solid Ga(C14H23N2O2)(Me)2 (C14H23N2O2 has SMILES CC(C1=NC(C(C)C)CO1)=C1[N-]C(C(C)C)CO1), molecular crystal, s.g. P212121, 8 f.u. per primitive cell, hypothetical, aluminum-analogue packing | r²SCAN-D4//rev-vdW-DF2 (remark: the same calculation in rev-vdW-DF2 missed its lab check on differences between like compounds) | electronic energy change on sublimation (no vibrational terms): 107.1 kJ mol⁻¹ | subl. enthalpy (298 K, ΔE_static − 2RT approximation): 102.2 kJ mol⁻¹ | D4 contribution to ΔE_sub (static): 72.4 kJ mol⁻¹
solid Pr(phen)(S2CNEt2)3, crystal of discrete molecules packed in P21/c, 4 f.u. in the primitive cell | r²SCAN+rVV10//rev-vdW-DF2 (remark: the same calculation in rev-vdW-DF2 missed its lab check on differences between like compounds) | electronic energy change on sublimation (no vibrational terms): 271.0 kJ mol⁻¹ | subl. enthalpy (298 K, ΔE_static − 2RT approximation): 266.0 kJ mol⁻¹
solid Al(C8H7F3NO2)3 (C8H7F3NO2 has SMILES Cc1nc(C=C([O-])C(F)(F)F)oc1C), molecular solid, SG Pbca, 8 f.u./cell | PBE0-D4//rev-vdW-DF2 (remark: the same calculation in rev-vdW-DF2 missed its lab check on differences between like compounds) | electronic energy change on sublimation (no vibrational terms): 135.9 kJ mol⁻¹ | subl. enthalpy (298 K, ΔE_static − 2RT approximation): 130.9 kJ mol⁻¹ | D4 contribution to ΔE_sub (static): 146.4 kJ mol⁻¹
solid Ru(C15H19)2 (C15H19 has SMILES CC(C)c1c[c-](C(C)C)c2ccccc12), P21/c molecular solid, 4 f.u. in each primitive cell, hypothetical packing borrowed from the analogous iron compound | r²SCAN+rVV10//rev-vdW-DF2 (remark: the same calculation in rev-vdW-DF2 missed its lab check on differences between like compounds) | electronic energy change on sublimation (no vibrational terms): 154.0 kJ mol⁻¹ | subl. enthalpy (298 K, ΔE_static − 2RT approximation): 149.1 kJ mol⁻¹